Task: estimate the B3LYP-D4/C-PCM result for HBr-induced splitting of Cd(OH)(H2O)2-TeH (CdTe model cluster) at its Cd–Te bond under aqueous conditions (3 additional explicit water molecules, 1 M preassociated etchant, incoming ligand binds to the metal first) (remark: this method missed its lab check; the metal has fewer neighbors than in many solids, so may react far more easily than its film; the metal may hold too few waters; ωB97M-V's barriers on metals are below measured ones).
Answer: free energy rise between the two structures that determine the ωB97M-V barrier (25 °C) 63.1 kJ/mol

Q: What does B3LYP-D4/C-PCM give for the aqueous-phase reaction in which the HO2⁻ anion oxidizes the Si-H bond of a Si(SiH3)3-H cluster used to model silicon (2 extra explicit H2O, [etchant] = 1 M, multistep oxidation pathway) (remark: this method missed its lab check)?
A: The free energy rise between the two structures that determine the ωB97M-V barrier (25 °C) is 89.2 kJ/mol.

Task: estimate the B3LYP-D4/C-PCM result for Si–Si scission by aqueous HF/H3O⁺ in SiF3-SiH3 (Si cluster model) (associative reaction path, 1 M etchant as a preformed complex, 3 added explicit waters) (remark: this method missed its lab check).
Answer: free energy rise between the two structures that determine the ωB97M-V barrier (25 °C) 160.9 kJ/mol

Q: What does B3LYP-D4/C-PCM give for SiO2 etching by aqueous HF2⁻ plus NH4⁺ (cluster Si(OSiH3)3-OSiH3, Si-O bond broken) (associative reaction path, 1 M etchant as a preformed complex, 3 added explicit waters) (remark: this method missed its lab check)?
A: The free energy rise between the two structures that determine the ωB97M-V barrier (25 °C) is 69.7 kJ/mol.

Q: What does B3LYP-D4/C-PCM give for the aqueous oxidation of the Si-Ge bond of Si(GeH3)(OH)2-GeH3 (a cluster model of SiGe) by HO2⁻ (1 further explicit water, etchant at 1 mol/L, multistep oxidation) (remark: this method missed its lab check; with so few waters the barrier may be far off; ωB97M-V's barriers for Ge and SiGe are far above those from measured etch rates)?
A: The free energy rise between the two structures that determine the ωB97M-V barrier (25 °C) is 37.4 kJ/mol.

Q: What does B3LYP-D4/C-PCM give for Si-N bond breaking by H2O (H3PO4-assisted, aqueous, Si3N4 cluster model Si(NH2)F2-N(SiH3)2) (microsolvated by 3 extra waters, 1 mol/L etchant, associative route) (remark: this method missed its lab check; probably overstates the barrier, as another protonated group would leave first; another of the molecules may react from a side branch more easily; ωB97M-V's Si-N barriers are far below those from measured etch rates)?
A: The free energy rise between the two structures that determine the ωB97M-V barrier (25 °C) is 41.5 kJ/mol.

Q: What does B3LYP-D4/C-PCM give for Si–N bond cleavage by HF together with H3O⁺ in the silicon nitride cluster model Si(NHSiH3)2(NH2)-NH2 in aqueous solution (associative reaction path, 1 M etchant as a preformed complex, 3 added explicit waters) (remark: this method missed its lab check; rough, as its top isn't a saddle; ωB97M-V's Si-N barriers are far below those from measured etch rates)?
A: The free energy rise between the two structures that determine the ωB97M-V barrier (25 °C) is 29.7 kJ/mol.

Q: What does B3LYP-D4/C-PCM give for NH2O⁻ attack on Si(OH)3-H in water leading to Si–H cleavage (microsolvated by 3 extra waters, 1 mol/L etchant, associative route) (remark: this method missed its lab check)?
A: The free energy rise between the two structures that determine the ωB97M-V barrier (25 °C) is 93.6 kJ/mol.